Relaxed structures from a DFT study of B on Mg's site next to a vacancy of O in MgO (Fm-3m)

They can include metastable forms, forms that only their symmetry keeps from distorting, and reference structures, such as a clean host or a free molecule. Many lattices were held, and may come from another functional. Learned potentials proposed many of the starting structures, and made any amorphous part.

A supercell with the defect (1 B, 38 Mg and 38 O atoms, charge +2, net moment 1 μB), relaxed in r2SCAN:
77
Lattice="-6.3057 4.2038 -6.3057 4.2038 6.3057 -6.3057 6.3057 -4.2038 -6.3057" pbc="T T T"
O 4.184 6.309 -16.8
Mg 2.126 4.187 -14.693
O 4.222 4.181 -14.682
Mg 6.32 4.232 -14.744
O 2.103 6.26 -14.723
O 4.275 1.771 -12.568
Mg 2.06 2.03 -12.608
O -0.031 2.112 -12.614
O 8.396 2.082 -12.617
Mg 10.484 2.104 -12.61
Mg 6.402 2.205 -12.629
O 2.147 4.147 -12.611
Mg 0.013 4.192 -12.609
O 6.291 4.208 -12.617
Mg 4.215 4.312 -12.604
O -0.004 6.272 -12.615
Mg 2.085 6.271 -12.613
Mg 0.06 8.466 -12.618
B 4.722 0.52 -12.097
O 4.286 0.086 -10.836
Mg 2.061 0.011 -10.587
Mg -2.11 4.199 -10.592
O 8.412 -0.009 -10.529
O -2.109 2.11 -10.494
Mg -0.018 2.104 -10.505
O 2.12 2.101 -10.51
O 6.297 2.091 -10.522
Mg 8.414 2.103 -10.494
O -0.01 4.199 -10.506
Mg 2.099 4.197 -10.518
O 4.209 4.2 -10.525
Mg 6.323 4.225 -10.489
O -2.095 6.3 -10.506
Mg 0.005 6.308 -10.535
O 2.098 6.276 -10.507
Mg -2.078 8.416 -10.52
O 0.022 8.43 -10.514
Mg 6.407 -0.019 -10.408
Mg 4.187 2.2 -10.407
Mg 0.046 4.209 -8.452
Mg -2.092 6.35 -8.453
O 4.194 -2.067 -8.447
Mg 6.285 -2.11 -8.407
Mg 0.004 0.002 -8.419
O 2.129 0.016 -8.447
O 6.288 -0.011 -8.408
Mg -2.11 2.015 -8.359
O -0.026 2.145 -8.39
Mg 2.085 2.099 -8.398
O 4.205 2.086 -8.408
Mg 6.315 2.102 -8.385
Mg -4.285 4.202 -8.361
O 2.083 4.2 -8.372
Mg 4.212 4.22 -8.387
O 6.318 4.216 -8.413
O -4.163 6.287 -8.393
O -0.02 6.285 -8.39
Mg 2.105 6.31 -8.435
O 4.169 6.309 -8.425
Mg 4.198 0.003 -8.314
Mg 4.212 -2.09 -6.306
O 0.017 0.006 -6.312
Mg 2.089 0.026 -6.307
O 4.184 0.005 -6.304
O -2.105 1.974 -6.325
Mg -0.077 2.072 -6.303
O 2.061 2.137 -6.306
Mg 4.228 2.115 -6.303
O -4.328 4.209 -6.324
Mg 2.216 4.193 -6.299
O 4.22 4.191 -6.306
O -0.336 4.273 -6.264
Mg -2.102 2.061 -4.284
Mg -0.006 0.01 -4.199
O 2.107 0.008 -4.188
O -0.007 2.128 -4.207
Mg 2.106 2.086 -4.207

A supercell with the defect (1 B, 38 Mg and 38 O atoms, charge +2, net moment 1 μB), relaxed in HSE06:
77
Lattice="-6.3057 4.2038 -6.3057 4.2038 6.3057 -6.3057 6.3057 -4.2038 -6.3057" pbc="T T T"
O 4.183 6.309 -16.799
Mg 2.127 4.186 -14.693
O 4.223 4.181 -14.681
Mg 6.321 4.233 -14.745
O 2.103 6.258 -14.723
O 4.277 1.766 -12.568
Mg 2.059 2.029 -12.607
O -0.032 2.113 -12.614
O 8.396 2.081 -12.617
Mg 10.483 2.105 -12.61
Mg 6.403 2.207 -12.63
O 2.149 4.145 -12.611
Mg 0.013 4.192 -12.608
O 6.291 4.209 -12.617
Mg 4.215 4.313 -12.604
O -0.005 6.271 -12.615
Mg 2.085 6.27 -12.613
Mg 0.061 8.467 -12.619
B 4.727 0.525 -12.094
O 4.288 0.088 -10.841
Mg 2.06 0.011 -10.588
Mg -2.11 4.199 -10.593
O 8.413 -0.01 -10.529
O -2.11 2.111 -10.493
Mg -0.019 2.105 -10.505
O 2.12 2.101 -10.51
O 6.296 2.091 -10.522
Mg 8.414 2.103 -10.494
O -0.011 4.199 -10.505
Mg 2.099 4.197 -10.518
O 4.21 4.2 -10.525
Mg 6.323 4.225 -10.488
O -2.096 6.299 -10.505
Mg 0.005 6.308 -10.535
O 2.098 6.275 -10.507
Mg -2.078 8.416 -10.52
O 0.023 8.43 -10.514
Mg 6.408 -0.019 -10.407
Mg 4.187 2.201 -10.406
Mg 0.048 4.21 -8.452
Mg -2.091 6.352 -8.453
O 4.194 -2.066 -8.448
Mg 6.284 -2.11 -8.407
Mg 0.005 0.002 -8.419
O 2.13 0.016 -8.448
O 6.287 -0.011 -8.408
Mg -2.11 2.013 -8.358
O -0.027 2.146 -8.39
Mg 2.085 2.099 -8.398
O 4.205 2.085 -8.408
Mg 6.315 2.102 -8.385
Mg -4.287 4.202 -8.36
O 2.083 4.2 -8.371
Mg 4.213 4.22 -8.387
O 6.319 4.217 -8.413
O -4.162 6.286 -8.392
O -0.02 6.285 -8.39
Mg 2.105 6.311 -8.436
O 4.168 6.309 -8.426
Mg 4.198 0.003 -8.312
Mg 4.212 -2.09 -6.306
O 0.017 0.006 -6.312
Mg 2.089 0.027 -6.307
O 4.183 0.005 -6.304
O -2.106 1.971 -6.325
Mg -0.078 2.071 -6.302
O 2.06 2.138 -6.306
Mg 4.228 2.116 -6.302
O -4.331 4.209 -6.325
Mg 2.218 4.192 -6.299
O 4.22 4.19 -6.306
O -0.341 4.275 -6.264
Mg -2.102 2.06 -4.285
Mg -0.005 0.01 -4.199
O 2.107 0.008 -4.187
O -0.007 2.128 -4.207
Mg 2.106 2.085 -4.207

A supercell with the defect (1 B, 38 Mg and 38 O atoms, charge +2, net moment 1 μB), relaxed in PBEsol:
77
Lattice="-6.3057 4.2038 -6.3057 4.2038 6.3057 -6.3057 6.3057 -4.2038 -6.3057" pbc="T T T"
O 4.185 6.309 -16.799
Mg 2.125 4.188 -14.695
O 4.221 4.181 -14.681
Mg 6.32 4.231 -14.743
O 2.103 6.26 -14.723
O 4.267 1.77 -12.575
Mg 2.062 2.032 -12.606
O -0.03 2.112 -12.613
O 8.396 2.082 -12.616
Mg 10.486 2.104 -12.609
Mg 6.399 2.202 -12.628
O 2.146 4.146 -12.611
Mg 0.012 4.193 -12.609
O 6.291 4.209 -12.616
Mg 4.214 4.307 -12.604
O -0.004 6.275 -12.615
Mg 2.087 6.273 -12.613
Mg 0.06 8.465 -12.617
B 4.708 0.508 -12.109
O 4.279 0.079 -10.836
Mg 2.064 0.01 -10.585
Mg -2.109 4.199 -10.591
O 8.413 -0.008 -10.529
O -2.109 2.111 -10.492
Mg -0.016 2.104 -10.505
O 2.12 2.101 -10.509
O 6.294 2.089 -10.525
Mg 8.414 2.104 -10.495
O -0.012 4.2 -10.504
Mg 2.098 4.198 -10.516
O 4.209 4.201 -10.525
Mg 6.322 4.225 -10.49
O -2.096 6.298 -10.504
Mg 0.005 6.31 -10.533
O 2.099 6.277 -10.507
Mg -2.079 8.416 -10.518
O 0.022 8.429 -10.513
Mg 6.405 -0.017 -10.412
Mg 4.188 2.198 -10.411
O 4.195 -2.067 -8.448
Mg 6.288 -2.11 -8.406
Mg 0.005 0.003 -8.418
O 2.13 0.016 -8.448
O 6.288 -0.01 -8.408
Mg -2.11 2.02 -8.359
O -0.026 2.145 -8.39
Mg 2.086 2.1 -8.399
O 4.205 2.085 -8.408
Mg 6.315 2.103 -8.385
Mg -4.28 4.201 -8.36
Mg 0.045 4.21 -8.447
O 2.084 4.201 -8.372
Mg 4.212 4.22 -8.387
O 6.318 4.216 -8.413
O -4.163 6.287 -8.392
Mg -2.092 6.349 -8.449
O -0.021 6.285 -8.389
Mg 2.105 6.312 -8.434
O 4.171 6.309 -8.424
Mg 4.199 0.003 -8.32
Mg 4.211 -2.09 -6.307
O 0.017 0.006 -6.312
Mg 2.09 0.026 -6.308
O 4.184 0.005 -6.305
O -2.104 1.983 -6.324
Mg -0.074 2.074 -6.302
O 2.061 2.137 -6.306
Mg 4.226 2.115 -6.303
O -4.319 4.208 -6.323
Mg 2.211 4.194 -6.299
O 4.222 4.191 -6.306
O -0.338 4.267 -6.271
Mg -2.101 2.064 -4.282
Mg -0.005 0.011 -4.2
O 2.109 0.007 -4.186
O -0.006 2.128 -4.207
Mg 2.107 2.086 -4.206

A supercell with the defect (1 B, 38 Mg and 38 O atoms, charge +2, net moment 1 μB), relaxed in RPBE:
77
Lattice="-6.3057 4.2038 -6.3057 4.2038 6.3057 -6.3057 6.3057 -4.2038 -6.3057" pbc="T T T"
O 4.187 6.309 -16.801
Mg 2.124 4.187 -14.695
O 4.22 4.178 -14.681
Mg 6.317 4.229 -14.742
O 2.104 6.263 -14.723
O 4.261 1.768 -12.581
Mg 2.063 2.033 -12.607
O -0.028 2.111 -12.613
O 8.396 2.082 -12.616
Mg 10.49 2.102 -12.611
Mg 6.397 2.2 -12.627
O 2.145 4.145 -12.61
Mg 0.012 4.194 -12.608
O 6.29 4.208 -12.616
Mg 4.212 4.302 -12.605
O -0.003 6.278 -12.614
Mg 2.088 6.276 -12.614
Mg 0.06 8.463 -12.617
O 4.277 0.077 -10.831
Mg 2.067 0.009 -10.583
Mg -2.109 4.199 -10.581
O 8.413 -0.008 -10.53
O -2.109 2.113 -10.491
Mg -0.015 2.104 -10.505
O 2.12 2.101 -10.51
O 6.293 2.089 -10.526
Mg 8.415 2.105 -10.494
O -0.014 4.201 -10.502
Mg 2.097 4.199 -10.514
O 4.209 4.2 -10.526
Mg 6.321 4.225 -10.491
O -2.097 6.296 -10.502
Mg 0.005 6.31 -10.532
O 2.099 6.279 -10.508
Mg -2.079 8.414 -10.516
O 0.022 8.428 -10.511
Mg 6.404 -0.017 -10.413
Mg 4.187 2.197 -10.411
O 4.194 -2.068 -8.449
Mg 6.291 -2.113 -8.406
Mg 0.004 0.004 -8.417
O 2.129 0.016 -8.45
O 6.289 -0.01 -8.408
Mg -2.109 2.034 -8.36
O -0.028 2.148 -8.391
Mg 2.085 2.102 -8.399
O 4.206 2.086 -8.408
Mg 6.317 2.105 -8.386
Mg -4.265 4.2 -8.361
Mg 0.032 4.209 -8.446
O 2.081 4.202 -8.372
Mg 4.213 4.221 -8.388
O 6.321 4.218 -8.415
O -4.162 6.285 -8.393
Mg -2.094 6.336 -8.447
O -0.024 6.283 -8.388
Mg 2.104 6.312 -8.433
O 4.174 6.308 -8.423
Mg 4.2 0.003 -8.325
Mg 4.211 -2.09 -6.308
O 0.016 0.007 -6.311
Mg 2.092 0.026 -6.308
O 4.184 0.005 -6.304
O -2.105 1.997 -6.326
Mg -0.072 2.076 -6.302
O 2.059 2.138 -6.306
Mg 4.224 2.114 -6.302
O -4.304 4.207 -6.326
Mg 2.207 4.195 -6.3
O 4.223 4.191 -6.305
O -0.34 4.263 -6.277
B -1.601 4.708 -5.805
Mg -2.102 2.065 -4.28
Mg -0.003 0.011 -4.199
O 2.111 0.007 -4.184
O -0.005 2.129 -4.207
Mg 2.107 2.086 -4.206
